Computed values

a-InGaZnO (In:Ga:Zn = 1:1:2), Zn atom (neighbours O at 1.80, 1.87 and 2.01 Å; nearest metal In at 2.81 Å; 2.45 Å from the defect) at an O vacancy (charge +2; the missing O was bonded to 3 In and 1 Zn; nearest metals In at 2.1 Å, In at 2.2 Å, Zn at 2.4 Å, In at 2.8 Å and Zn at 3.5 Å); LAK on r²SCAN geometries (remark: such values missed their lab check; a learned potential made the glass; includes a lasting rearrangement of the glass); ⁶⁷Zn quadrupole coupling constant (C_Q) 50.1 MHz; quadrupole asymmetry parameter η 0.73
amorphous InGaZnO4 of low density (5.24 g/cm³), Zn atom (bonded to 4 O; 3.29 Å from the defect) at an O vacancy (charge 0; the missing O was bonded to 2 Ga and 2 Zn; nearest metals Ga at 1.5 Å, Ga at 1.6 Å, Zn at 2.5 Å, Zn at 3.3 Å and Zn at 3.6 Å); LAK on r²SCAN geometries (remark: such values missed their lab check; a learned potential made the glass); ⁶⁷Zn quadrupole coupling constant (C_Q) 41.9 MHz
a-InGaZnO (In:Ga:Zn = 1:3:6), Zn atom (bonded to 3 O and 1 H; to 4 O without the defect; 1.78 Å from the defect) at an O vacancy holding two H (charge +2; as one H on metal and a hydroxyl; the missing O was bonded to 1 Ga and 3 Zn; nearest metals Ga at 1.7 Å, Zn at 2.0 Å, Zn at 2.1 Å, Zn at 2.4 Å and Ga at 3.3 Å); LAK on r²SCAN geometries (remark: such values missed their lab check; a learned potential made the glass; includes a lasting rearrangement of the glass; the sign means little, as η is near 1); ⁶⁷Zn quadrupole coupling constant (C_Q) 28.9 MHz
indium zinc oxide (amorphous, 1 In per 5 Zn), Zn atom (bonded to 4 O at 1.92 to 2.04 Å), quenched structure 1, no defects; HSE06 on r²SCAN geometries (remark: such values missed their lab check; a learned potential made the glass); ⁶⁷Zn quadrupole coupling constant (C_Q) -22.2 MHz